First-principles data

1. amorphous Ta₂O₅ film surface with an areal OH density of 4.7/nm², reaction [C4H12NSi]* + Ru(tmm)(CO)3 → [C4H12NSi]Ru(tmm)(CO)2* + CO (Ru(tmm)(CO)3 = tricarbonyl(trimethylenemethane)ruthenium) at a full inhibitor layer of bis(dimethylamino)dimethylsilane (bound by SiMe2(NMe2)2 + H* → SiC4H12N* + C2H7N; 3.1 per nm²), less one molecule per cell,, supercell area 1.27 nm², p_gas = 10 Pa: transition-state theory on rev-vdW-DF2//r2SCAN+rVV10 (remark: not checked against measurements; an unconfirmed saddle; one patch of a glass that a learned potential made; the slab has a lower form; with estimated vibrations) log10 of the net rate per site in s⁻¹ at 150 °C, for this reaction in the absence of competing ones -18.6, log10 of the net rate per site in s⁻¹ at 250 °C, for this reaction in the absence of competing ones -15.2, log10 of the net rate per site in s⁻¹ at 350 °C, for this reaction in the absence of competing ones -12.8
2. LaRu₂Si₂ in I4/mmm, r²SCAN geometry: r2SCAN + spin-orbit coupling + Boltzmann transport with a constant mean free path (remark: the same calculation in r2SCAN missed its lab check; so anisotropic that a polycrystal's value can lie far from the mean) initial slope dρ_H/dB of the ordinary Hall resistivity for B ∥ a at 295 K (negative if electron-like) 2.60 ×10⁻¹⁰ m³/C, ordinary weak-field Hall coefficient at 295 K with the field along the c axis (negative for electron-like carriers) 3.60 ×10⁻¹⁰ m³/C, direction-averaged ordinary low-field Hall coefficient RH at 295 K (negative for electrons) 2.93 ×10⁻¹⁰ m³/C
3. otherwise H-covered Si(001)-2×1, reaction Si3H8(g) → Si2H5* + SiH3* (dissociative adsorption; Si2H5 goes to the Si atom and SiH3 to the Ge atom) at neighbouring atoms of two dimers in one row (bare Si and bare Ge), 2.36 nm² cell: transition-state theory on RPBE//r2SCAN+rVV10 (remark: r2SCAN+rVV10 missed its lab check on barriers; a lower path may exist) log10 of the number of barrier crossings per second per free site from the gas at 1 Torr, 400 °C -3.8, log10 of the number of barrier crossings per second per free site from the gas at 1 Torr, 600 °C -2.8, log10 of the number of barrier crossings per second per free site from the gas at 1 Torr, 800 °C -2.1, log10 of the number of barrier crossings per second per free site from the gas at 1 Torr, 1000 °C -1.6
4. a single Rh adatom on Rh(111) with Au in a quarter of its top layer: RPBE (remark: not checked against measurements; functionals disagree on its spin; the added element's arrangement is assumed) surface migration energy by the hopping mechanism, easiest direction 0.663 eV
5. [As(C₃H₂O₄)(OH)₄]⁻(aq), trigonal bipyramidal, singlet, ligand bound by 1 carboxyl O; ligand, in any protonation state: malonate: B3LYP-D4/C-PCM with no outer waters bond length r(O-H) at the H bearing the most positive charge 0.975 Å, vibrational ZPE 292.1 kJ/mol, CN(As) 5
6. InP (001) (clean, 2x4 mixed-dimer reconstruction), reaction AsH3(g) → AsH2* + H* (dissociative adsorption; AsH2 goes to the In atom and H to the P atom) at the two atoms of one dimer (bare In and bare P), periodic surface cell, 2.77 nm²: transition-state theory on ωB97M-V//r2SCAN+rVV10 (remark: r2SCAN+rVV10 missed its lab check on barriers) log10 of the number of barrier crossings per second per free site from the gas at 1 Torr, 400 °C -1.9, log10 of the number of barrier crossings per second per free site from the gas at 1 Torr, 550 °C -1.0, log10 of the number of barrier crossings per second per free site from the gas at 1 Torr, 700 °C -0.4, log10(k/s⁻¹) from the adsorbed state at 400 °C 4.2, log10(k/s⁻¹) from the adsorbed state at 550 °C 5.6, log10(k/s⁻¹) from the adsorbed state at 700 °C 6.6
7. the asymmetric 78° grain boundary (1 -2 4)/(-1 0 1) in FeB-type TiSi: r²SCAN (remark: a lower structure may exist) excess volume per unit area 0.22 Å, min. Si-Si interatomic distance, d_min 2.31 Å, shortest Si–Ti interatomic distance 2.45 Å, min. Ti-Ti interatomic distance, d_min 2.71 Å
8. an isolated pair of neutral Rb and Tl atoms, lowest electronic state found, spin-unrestricted: scalar-relativistic MP2 (remark: unlike r2SCAN's) number of spin-up minus spin-down electrons with the atoms 0.6 Å apart 2